## free-standing (001) slab of tetragonal (P42/nmc) ZrO2 with 2 cation layers, planes indexed using lattice constants 3.6, 3.6, 5.2 Å, after adsorption of 2 H2O on each face of the 26 Å² cell
r²SCAN on r²SCAN+rVV10 geometries results
remark: not checked against measurements
ΔE_bulk of the parent phase relative to the m-phase (P21/c): 79.8 meV per cation

## freestanding Hf0.5Zr0.5O2 membrane with (001) faces and 8 cation layers, derived from the polar oIII polymorph (Pca2_1), [001] polar axis, layer-by-layer Hf/Zr ordering, O → 2 F exchange on both faces (2 per face per 26 Å²), faces assigned by as-cut polarity
HSE06 on r²SCAN+rVV10 geometries results
remark: not checked against measurements
ΔE_bulk of the parent phase relative to the m-phase (P21/c): 67.1 meV per cation

## unsupported (101) thin film of polar orthorhombic HfO2 (space group Pmn21) with a thickness of 6 metal-atom layers, indices referred to a 3.4 × 5.1 × 3.8 Å cell, 1 F⁻ adsorbed on the positive surface and as many F substituting for O on the negative surface per 26 Å² cell
HSE06 on r²SCAN+rVV10 geometries results
remark: not checked against measurements
ΔE_bulk of the parent phase relative to the m-phase (P21/c): 135.6 meV per cation